Calculated properties

Calculations on CaIrGaSn (Cmc2<sub>1</sub>) (at p = 2 GPa) with r2SCAN+SOC yield a density of states within about 0.2 eV of the Fermi energy of 0.440 states/eV per atom.

With HSE06@PBE, we obtain for BaPbHf<sub>2</sub>O<sub>6</sub> (Pmm2) a calculated smallest direct gap of 4.972 eV.

Calculations on Ti3TaC2N2 (R-3m) (+2.25% biaxial strain in the (10-10) plane, other dimensions held) with SG4 yield a density of states within about 0.2 eV of the Fermi energy of 0.368 states/eV per atom.

With PBEsol, we obtain for Mg2Mn3S2Te3 (R3m) a formation energy from the elements of -0.42 eV atom⁻¹.